Compound  Symmetry  System  Theory  Volume [Å³/atom]
trigonal Se1 Te1  #154  (0001)-plane biaxial strain: -1.6%  DFT (LDA)  27
orthorhombic Nb1 O6 Pb2 Sc1  #25  -  DFT-PBE  15